{"formula": "polar orthorhombic (Pca21) HfO2 with Al on 12.5% of the cation sites and compensating vacancies on 3.12% of the O sites", "case": "(001) film at 0% biaxial strain, one quasi-random Hf28Al4O62 cell, uniform polarization reversal with oxygen crossing the cation planes, through Pbcm", "xc": "r2SCAN+rVV10", "remark": "not checked against measurements; a more distorted form of the stress-free polar phase is lower", "switching barrier [meV per formula unit]": 182.5, "energy of the reversed state relative to the start, with the dopants left in place [meV per formula unit]": 17.5, "spontaneous polarization (half the charge switched along c) [μC/cm²]": 87.0}
{"formula": "polar orthorhombic (Pca21) HfO2 with Ca on 3.12% of the cation sites, compensating vacancies on 1.56% of the O sites and uncompensated vacancies on 3.12% of the O sites", "case": "stress-free, one quasi-random Hf31CaO61 cell, uniform polarization reversal through the tetragonal structure", "xc": "PBEsol", "remark": "not checked against measurements; probably an upper bound", "switching barrier [meV per formula unit]": 70.3}
{"formula": "In-doped wurtzite GaN with In on 8.33% of cation sites", "case": "(0001) film with εxx = εyy = +2% in the film plane, one Ga44In4N48 SQS supercell, all dipoles reversed together via the layered hexagonal structure", "xc": "PBEsol", "remark": "not checked against measurements", "switching barrier [meV per formula unit]": 450.5, "energy of the reversed state relative to the start, with the dopants left in place [meV per formula unit]": 0.0, "spontaneous polarization (half the charge switched along c) [μC/cm²]": 123.7}
{"formula": "wurtzite ZnO:In with 12.5% cation-site substitution and 6.25% of cation sites vacant for charge compensation", "case": "fully relaxed, one Zn39In6O48 SQS, uniform switching through the layered hexagonal (P6_3/mmc) structure", "xc": "HSE06 on r2SCAN+rVV10 geometries", "remark": "not checked against measurements", "switching barrier [meV per formula unit]": 70.3}